Simulation summary

Q: What does TASK give for C5FeO5 in C2/c, No. 15 (under 1 GPa pressure)?
A: The mean electron mass is 4.22 m_e.

Q: What does HSE06+D3(BJ) give for Zn2In2S2Se3 in P-3m1, No. 164?
A: The mean electron mass is 0.14 m_e.

Q: What does HSE06+D3 give for CSe2 in P42/mnm?
A: The mean electron mass is 1.22 m_e.

Task: estimate the r²SCAN result for 1:2 ordered perovskite Ba3MgTa2O9 (under 3 GPa pressure).
Answer: mean electron mass 0.72 m_e

Q: What does LDA give for IrTeF in P3m1 (remark: doubtful: it relaxed to a cell whose proportions differ from the given one's by over 8%)?
A: The mean electron mass is 1.12 m_e.

Task: estimate the r²SCAN result for Y4In3GaO12 in P-1, No. 2.
Answer: mean electron mass 0.41 m_e

Q: What does HSE06 give for Rb2PdH6 in Fm-3m (-0.5% biaxial strain in the (001) plane) (remark: doubtful)?
A: The mean electron mass is 0.68 m_e.

Q: What does r²SCAN give for Sr2BO3Br in P321, No. 150?
A: The mean electron mass is 0.52 m_e.

Task: estimate the PBEsol result for monoclinic AlNbO4 in C2/m (-0.8% uniaxial strain along [010]) (remark: doubtful).
Answer: mean electron mass 1.30 m_e

Q: What does r2SCAN+rVV10+SOC give for OsO2F4 in P61, No. 169 (+1.5% biaxial strain parallel to (0001), zero out-of-plane strain) (remark: doubtful)?
A: The mean electron mass is 7.03 m_e.

Q: What does r2SCAN+D4 give for C16H11IO in P1, No. 1 (remark: doubtful)?
A: The mean electron mass is 5.13 m_e.

Task: estimate the HSE03 result for CuCd2ScTe4 in I-42m, No. 121.
Answer: mean electron mass 0.47 m_e